First-principles data

When MoCoB4 (Pmma, orthorhombic) is calculated with DFT-r2SCAN, the modulus of rigidity is 190 GPa and the elastic modulus (E) is 460 GPa. When CsTa2WS6 (P63/mcm) is calculated with DFT-r2SCAN, the modulus of rigidity is 23 GPa and the elastic modulus (E) is 59 GPa. We ran DFT-r2SCAN on Ti5Ge3 (P63/mcm, hexagonal) and found that its modulus of rigidity is 89 GPa and its elastic modulus (E) is 220 GPa. When CsTa2WTeSe3S2 (Amm2, orthorhombic) is calculated with DFT-r2SCAN, the modulus of rigidity is 20 GPa and the elastic modulus (E) is 50 GPa. We ran DFT-r2SCAN on InRe3N6 (P6322, hexagonal) and found that its modulus of rigidity is 111 GPa and its elastic modulus (E) is 280 GPa. When Rh2InGa (Fm-3m, cubic) is calculated with r2SCAN+rVV10, the modulus of rigidity is 38 GPa and the elastic modulus (E) is 108 GPa. We ran DFT-r2SCAN on dizirconium silicide (I4/mcm, tetragonal) and found that its modulus of rigidity is 95 GPa and its elastic modulus (E) is 230 GPa. We ran DFT-r2SCAN on Co8Rh (I4/mmm, tetragonal) and found that its modulus of rigidity is 103 GPa and its elastic modulus (E) is 265 GPa. We ran r2SCAN+rVV10 on Sr2Bi2O4Se (I4/mmm, tetragonal) and found that its modulus of rigidity is 25 GPa and its elastic modulus (E) is 63 GPa. When AlTi2N3 (P4/nmm) is calculated with DFT-r2SCAN, the modulus of rigidity is 202 GPa and the elastic modulus (E) is 490 GPa. We ran DFT-r2SCAN on Hf5Nb4C6 (C2/m, monoclinic) and found that its modulus of rigidity is 128 GPa and its elastic modulus (E) is 319 GPa. We ran DFT-r2SCAN on Zn2TiSnN4 (Pmn21) and found that its modulus of rigidity is 66 GPa and its elastic modulus (E) is 175 GPa. We ran r2SCAN+rVV10 on Be3ReO3N2H (Pm, monoclinic) and found that its modulus of rigidity is 98 GPa and its elastic modulus (E) is 251 GPa. We ran DFT-r2SCAN on NdYB2N4 (P1, triclinic) and found that its modulus of rigidity is 77 GPa and its elastic modulus (E) is 199 GPa. We ran DFT-r2SCAN on Pt2GeSi (Pmc21, orthorhombic) and found that its modulus of rigidity is 66 GPa and its elastic modulus (E) is 176 GPa. We ran r2SCAN+rVV10 on indium monoselenide (P-3m1, trigonal) and found that its modulus of rigidity is 15 GPa and its elastic modulus (E) is 39 GPa. We ran r2SCAN+rVV10 on CsRbNa2HfO4 (Ima2, orthorhombic) and found that its modulus of rigidity is 12 GPa and its elastic modulus (E) is 32 GPa. We ran DFT-r2SCAN on Gd2MgSiO6 (P21/c, monoclinic) and found that its modulus of rigidity is 109 GPa and its elastic modulus (E) is 273 GPa. When Mg3Se2S (C2, monoclinic) is calculated with r2SCAN+rVV10, the modulus of rigidity is 18 GPa and the elastic modulus (E) is 49 GPa. When Sr2PdBON (P4/nmm, tetragonal) is calculated with r2SCAN+rVV10, the modulus of rigidity is 60 GPa and the elastic modulus (E) is 152 GPa. We ran r2SCAN+rVV10 on YMnZr5Mo11O48 (Cm, monoclinic) and found that its modulus of rigidity is 18 GPa and its elastic modulus (E) is 45 GPa. When Ni3AuN (Pm-3m, cubic) is calculated with DFT-r2SCAN, the modulus of rigidity is 71 GPa and the elastic modulus (E) is 192 GPa. When Ti7WC8 (Fm-3m, cubic) is calculated with DFT-r2SCAN, the modulus of rigidity is 213 GPa and the elastic modulus (E) is 510 GPa. When FeAuSe2 (Pna21, orthorhombic) is calculated with DFT-r2SCAN, the modulus of rigidity is 11 GPa and the elastic modulus (E) is 29 GPa. We ran DFT-r2SCAN on Hf18Si19 (P-4m2, tetragonal) and found that its modulus of rigidity is 97 GPa and its elastic modulus (E) is 241 GPa. When SmPd2Pb (P63/mmc) is calculated with DFT-r2SCAN, the modulus of rigidity is 34 GPa and the elastic modulus (E) is 93 GPa. We ran DFT-r2SCAN on RbKLi2Mn4As4 (Cm, monoclinic) and found that its modulus of rigidity is 15 GPa and its elastic modulus (E) is 37 GPa. When K16Sr2Mg9NF35 (Imm2, orthorhombic) is calculated with r2SCAN+rVV10, the modulus of rigidity is 28 GPa and the elastic modulus (E) is 72 GPa. When SrCa4O5 (I4/m) is calculated with DFT-r2SCAN, the modulus of rigidity is 75 GPa and the elastic modulus (E) is 184 GPa. When TaVC2 (R-3m, rhombohedral) is calculated with DFT-PBEsol, the modulus of rigidity is 232 GPa and the elastic modulus (E) is 563 GPa. When LaScHf2N4 (R-3m, rhombohedral) is calculated with DFT-r2SCAN, the modulus of rigidity is 154 GPa and the elastic modulus (E) is 370 GPa. When pyrite-type CdSe2 is calculated with r2SCAN+rVV10, the modulus of rigidity is 23 GPa and the elastic modulus (E) is 60 GPa.